With r2SCAN meta-GGA, we obtain for the a-Al₂O₃–largely disordered zirconium trialuminide interface, with 7 O/nm² at the interface (remark: a learned potential made the glass; this method failed its lab check) an EWF of 3.152 eV.
With r2SCAN meta-GGA, we obtain for the a-ZrO₂–crystalline hafnium interface, with 2 O/nm² at the interface (remark: a learned potential made the glass; this method failed its lab check) an EWF of 3.498 eV.
With r2SCAN meta-GGA, we obtain for the a-Al₂O₃–crystalline CuRu interface, with 7 O/nm² at the interface (remark: a learned potential made the glass; this method failed its lab check) an EWF of 6.252 eV.
With r2SCAN meta-GGA, we obtain for the a-HfO₂–largely disordered BeIr interface, with 4.5 O/nm² at the interface (remark: a learned potential made the glass; this method failed its lab check) an EWF of 4.652 eV.
With r2SCAN meta-GGA, we obtain for the a-HfO₂–crystalline PdRu interface, with 2 O/nm² at the interface (remark: a learned potential made the glass; this method failed its lab check) an EWF of 5.108 eV.
Calculations on the a-ZrO₂–Cd₃Tl interface with r2SCAN meta-GGA (remark: a learned potential made the glass; this method failed a lab check: effective work function on HfO₂) yield an EWF of 3.904 eV.
With r2SCAN meta-GGA, we obtain for the a-Al₂O₃–Ni₃Ga interface (remark: a learned potential made the glass; this method failed a lab check: effective work function on HfO₂) an EWF of 4.253 eV.
Calculations on the a-HfO₂–crystalline PtW interface with r2SCAN meta-GGA (remark: a learned potential made the glass; this method failed its lab check) yield an EWF of 4.385 eV.